DFT results

ZrN (Fm-3m), diffusion of interstitial lithium; PBEsol on r2SCAN geometries (remark: not checked against measurements); barrier to long-range 3D migration: 1.48 eV; dissolution energy of Li at the rate-limiting saddle point (reference: bulk lithium): 5.52 eV
α-cristobalite SiO2(101) with 4.9 OCH3 per nm², recoil ejection of O(CH3) from the surface, kick along the outward normal to the group O(CH3) as a whole, which has 1 O-Si bond to the surface and whose O lies 1.83 Å below the highest atom, 1.63 nm² cell at 0 K, one trajectory after a recoil of 7.224 eV; r2SCAN molecular dynamics; outward z-displacement of O(CH3) at time 177.69 fs: 3.51 Å
an extra Mo atom in amorphous Mo2C, relaxed from the largest voids, mean over sites; DFT (r2SCAN) (remark: a learned potential made the glass); electrons lost by Mo at its resting site (Bader analysis): 0.61 e; Bader atomic volume of Mo in the relaxed resting position: 13.7 Å^3; local magnetic moment of Mo in the relaxed position: 0.0 μ_B; nearest-neighbor distance of Mo in the relaxed structure: 2.08 Å
the reaction 7/3 Al3Sc(s) + Al(C2H5)3(g) → 2 Al4C3(s) + 7/3 ScH2(s) + 31/6 H2(g); optB88-vdW//rev-vdW-DF2 (remark: this method missed its lab check, putting depositions too far uphill); reaction energy without zero-point or thermal corrections: -2.59 eV; Gibbs reaction energy at 200 °C, all gases at 1 bar each: -5.52 eV; Gibbs reaction energy at 300 °C, all gases at 1 bar each: -5.81 eV; Gibbs reaction energy at 400 °C, all gases at 1 bar each: -6.12 eV
c-Si, Er_Si defect, charge -1, Er relaxed off the site, no free-carrier scattering, 1e20 defects/cm³; HSE06 (partly with r2SCAN force constants) + T-matrix and Boltzmann transport (remark: the same calculation in r2SCAN missed its lab check on dopants that give free carriers; from a small supercell, whose images affect the defect strongly; rough, as an atom is too loosely held to be harmonic); phonon heat conductivity at a temperature of 200 K: 44.4 W/m·K; phonon heat conductivity at a temperature of 400 K: 31.9 W/m·K; phonon heat conductivity at a temperature of 600 K: 25.6 W/m·K
isolated system of one neutral rhodium atom and one neutral xenon atom, lowest electronic state found, relative to the separate atoms; scalar-relativistic Hartree-Fock (remark: not checked against measurements); interaction energy ΔE_int at 1.4 Å: 52.76 eV; interaction energy ΔE_int at 1.5 Å: 35.45 eV; interaction energy ΔE_int at 1.6 Å: 24.11 eV; interaction energy ΔE_int at 1.8 Å: 11.10 eV; interaction energy ΔE_int at 2 Å: 5.364 eV; interaction energy ΔE_int at 2.2 Å: 2.941 eV
pristine TiN(100) compared to amorphous Si3N4 bearing NH2 (4.3 nm⁻²) and NH (4.3 nm⁻²), initial uptake of (1-ethyl-1,4-cyclohexadiene)(ethylbenzene)ruthenium with no inhibitor, precursor at 10 Pa; transition-state theory on rev-vdW-DF2//r2SCAN+rVV10 (no better than guessing on published processes) (remark: this method missed its lab check on sticking probabilities; first steps on ideal surfaces, not a film's selectivity; one patch of a glass that a learned potential made; the limits are for a further step that takes 1 s or no time; the slab has a lower form; this approach missed its lab check on selectivity; uptake on Si3N4 is rough; uptake on TiN(100) may be too low); lower bound of log10 of the TiN(100)-to-Si3N4 uptake-rate ratio at 150 °C: 5.5; lower bound of log10 of the TiN(100)-to-Si3N4 uptake-rate ratio at 250 °C: 4.7; lower bound of log10 of the TiN(100)-to-Si3N4 uptake-rate ratio at 350 °C: 4.2; upper end of the estimated range of log10 of the TiN(100)-to-Si3N4 uptake rate ratio at 150 °C: 11.6; upper end of the estimated range of log10 of the TiN(100)-to-Si3N4 uptake rate ratio at 250 °C: 8.9; upper end of the estimated range of log10 of the TiN(100)-to-Si3N4 uptake rate ratio at 350 °C: 7.2
gas-phase reaction ZrCl2(OiPr)2 → ZrCl(OiPr)2 + Cl; ωB97M-V//PBE0-D3(BJ) in PySCF (remark: not checked against measurements); bond dissociation energy at 298 K (as an enthalpy): 498.6 kJ/mol
reaction Mo(N(CH3)2)2(NH2)* → Mo(N(CH3)2)2(NH)* + H* on Mo/N-terminated β-Mo2N(001); optB88-vdW//rev-vdW-DF2 (remark: this method puts whole depositions too far uphill); ΔE_r (each adsorbed species calculated separately): -0.12 eV
gaseous AlCl2(PH3), name: dichloro(phosphine)aluminium; binary-encounter-Bethe (BEB) theory on Hartree-Fock orbitals with an ωB97M-V threshold (remark: not checked against measurements); total EI cross section (8 eV): 0.165 Å²; total EI cross section (10 eV): 0.625 Å²; total EI cross section (12 eV): 1.06 Å²; total EI cross section (15 eV): 2.90 Å²; total EI cross section (20 eV): 6.39 Å²; total EI cross section (30 eV): 10.8 Å²
the reaction cyclo[CCCHCHCCHCHCH]* → CCHCHCHCCHCHC* on Rh(111); harmonic transition-state theory on optB88-vdW//rev-vdW-DF2 (remark: the same calculation in rev-vdW-DF2 missed its lab check on barriers); log10(k_1/s⁻¹), forward step, T = 200 °C: 2.5; log10(k_1/s⁻¹), forward step, T = 300 °C: 4.4; log10(k_1/s⁻¹), forward step, T = 400 °C: 5.7; log10 k_r (s⁻¹) for the reverse reaction at 300 °C: -0.2
isolated system of one neutral chromium atom and one neutral krypton atom, lowest electronic state found, spin-unrestricted; scalar-relativistic CCSD(T) (remark: unlike r2SCAN's); number of unpaired electrons (n_α − n_β) at r = 0.7 Å: 0.00; number of unpaired electrons (n_α − n_β) at r = 1.8 Å: 4
AlN(10-10), with one F on each top Al and one H on each top N, after replacing 4.3 N per nm² by 3 F each, 0.93 nm² cell; r2SCAN+rVV10 (remark: a rebuilt layer, which a real surface needn't reach; from a provisional projection); average ICOHP(F–Al) (added F bound to 2 Al, one or more of which sit over 0.6 Å above it): -5.04 eV; mean ICOBI per F–Al bond for added F coordinated to 2 Al and lying more than 0.6 Å below at least one of them: 0.37
S at a subsurface interstitial site of Si-terminated C54-TiSi2(111), axes a < b < c, 1.5 S atoms/nm², most stable site 2.15 to 4.3 Å deep; rev-vdW-DF2 (remark: this method missed its lab check on pure metals; the clean surface is partly reconstructed; metastable, as a structure with a displaced host atom lies over 1 eV lower); absorption energy (μ_S = E(H2S) − E(H2), gas-phase references, exothermic negative): 3.76 eV; E_rel with respect to S_ads: 5.17 eV
Mo(110), with half a layer of O in threefold hollows (2×1), Cl atom (in Cl2Ti; bonded to Ti) of reacted TiCl4 (split into Cl2Ti (on Mo and O) and 2 × Cl (on Mo)), coverage 0.89 per nm²; r2SCAN+rVV10 (remark: other products may be lower); internuclear distance of the chlorine-titanium bond: 2.21 Å; height above the topmost non-hydrogen atom of the adsorbate-free surface: 3.3 Å
gas-phase ion-pair formation e⁻ + HfF4(SMe2) → HfF4⁻ + Me2S⁺ + e⁻; r2SCAN-D4//ωB97X-D3(BJ) (remark: not checked against measurements); thermochemical reaction threshold ΔE(0 K): 8.73 eV
Si2N2O (Cmc21), Al on Si's site next to interstitial H, charge -1, spin 1/2, about C1 symmetry, nucleus: N with 2 Si at 1.68 Å and 1 Al at 1.84 Å, 2.46 Å from the atom with the most spin; r2SCAN on HSE06 geometries (remark: this charge is never the stable one); spin density integrated over the atom's Voronoi cell: 0.054 electrons
gas-phase dissociative ionization e⁻ + Ga(hfac) → Ga⁺ + hfac + 2 e⁻, hfac: hexafluoroacetylacetonato; PBE0-D3(BJ)//ωB97X-D3(BJ) (remark: not checked against measurements); thermochemical reaction threshold ΔE(0 K): 10.59 eV
zincblende GaAs, diffusion of interstitial aluminum, path: the lowest for long-range travel, charge +3; hybrid DFT (HSE06); activation energy for migration: 0.96 eV
clean Ru(0001) surface, reaction Ru(chd)(CO)3 → C9H7O3Ru* + H* (by C-H scission; Ru(chd)(CO)3 = tricarbonyl(1,3-cyclohexadiene)ruthenium) at a full inhibitor layer of acetylacetone (enol) (bound by Hacac → C5H7O2* + ½ H2; 2.5 per nm²), 1.57 nm² cell, gas at 10 Pa; transition-state theory on r2SCAN+rVV10 (remark: not checked against measurements; assumes that the H is carried off; the inhibitors move aside, over an unknown barrier; with estimated vibrations); common logarithm of the net per-site reaction rate in s⁻¹ at 150 °C, competition from other reactions ignored: -12.7; common logarithm of the net per-site reaction rate in s⁻¹ at 250 °C, competition from other reactions ignored: -11.1; common logarithm of the net per-site reaction rate in s⁻¹ at 350 °C, competition from other reactions ignored: -9.9
β-Si3N4(0001) with 6.0 NH2/nm² and 6.0 NH/nm², band of the symmetric N-C stretch of CH3 bonded to N (mixed with the rock of CH3 bonded to N; 2 modes per cell) at the reacting site after the step N-H* + HfCp(NMe2)3 → N-Hf(C5H5)(NMe2)2* + HNMe2, 1.5 nm² cell; DFT (PBEsol) (remark: not checked against measurements; the product may have lower forms; rough, from few k-points); sum of the two in-plane components of the infrared intensity per cell: 310 km/mol
MoCl3(OH)2(H2O)⁻ (aq), octahedral, triplet; ωB97M-V/SMD//B3LYP-D4 with no outer waters; IAO charge on Mo: 1.44 e; ⟨q_IAO⟩ of the Cl ligands: -0.59 e; mean partial charge per coordinated hydroxide in the intrinsic atomic orbital basis: -0.40 e; aqua ligand charge (IAO): 0.14 e; highest IAO charge on any H atom: 0.434 e; integrated spin density on Mo: 1.88
cubic Y2O3, V_Y defect, charge -2, spin 1/2, on the Y site with 6 O at a mean 2.28 Å, about C1 symmetry, nucleus: O with 4 Y at 2.27 to 2.37 Å, 2.76 Å from the atom with the most spin; r2SCAN on HSE06 geometries (remark: this charge is never the stable one); electric quadrupole interaction constant eQV_zz/h of O-17: -0.78 MHz; spin density integrated over the atom's Voronoi cell: 0.062 electrons
an isolated pair of neutral H and Pb atoms, lowest electronic state found, spin-unrestricted; scalar-relativistic r2SCAN; number of unpaired electrons (n_α − n_β) at r = 0.3 Å: 3; number of unpaired electrons (n_α − n_β) at r = 0.35 Å: 3; number of unpaired electrons (n_α − n_β) at r = 0.4 Å: 3; number of unpaired electrons (n_α − n_β) at r = 0.45 Å: 3; number of unpaired electrons (n_α − n_β) at r = 0.5 Å: 3; number of unpaired electrons (n_α − n_β) at r = 0.6 Å: 3